DFT results

single Ta atom adsorbed at the B step edge (triangular microfacet) of Rh(111) by GGA-PBEsol (remark: the adatom is metastable, as it's lower once it enters or rearranges the surface) → distance to the nearest Rh atom at the step's foot 2.43 Å, AIM atomic charge at the step's foot 1.16 e, magnitude of the Hirshfeld-partitioned spin moment at the step foot 0.00 μ_B